According to HSE06, Al1 Ga1 In2 P2 Sb2 in Cm (-2.4% biaxial strain in the (010) plane, other dimensions held) has a lowest optical phonon at the zone centre (negative if imaginary) of 41.79 cm⁻¹.
At the PBEsol level, Cd3 Mg2 S4 Te1 in R3m shows a lowest optical phonon at the zone centre (negative if imaginary) of 26.52 cm⁻¹.
According to MACE-MPA-0 (machine-learned potential), Pd1 Ti1 Zn2 in Pmmn has a lowest optical phonon at the zone centre (negative if imaginary) of 79.49 cm⁻¹.
At the HSE06 level, MnGaP2O8 in C2 shows a lowest optical phonon at the zone centre (negative if imaginary) of 75.74 cm⁻¹.
According to PBEsol, Cu1 Nb1 Ni2 in P4/mmm (on the lattice of NbIr2Cu) has a lowest optical phonon at the zone centre (negative if imaginary) of 91.07 cm⁻¹.
According to WC, Sr3As2 in P-3m1 (remark: doubtful: it relaxed to a cell whose proportions differ from the given one's by over 8%) has a lowest optical phonon at the zone centre (negative if imaginary) of 84.35 cm⁻¹.
At the PBEsol level, Ga1 Lu3 Zn2 in P4/mmm shows a lowest optical phonon at the zone centre (negative if imaginary) of 69.44 cm⁻¹, a resistivity from phonons at 300 K (in the basal plane) of 33.03 μΩ cm, a resistivity from phonons at 300 K (along c) of 37.08 μΩ cm, an electron-phonon coupling constant λ of 0.408 and an electrons' mean free path at 300 K of 4.581 nm.
At the HSE06 level, Al1 Mo1 Ni1 Ru1 in F-43m (remark: doubtful) shows a lowest optical phonon at the zone centre (negative if imaginary) of 142.8 cm⁻¹.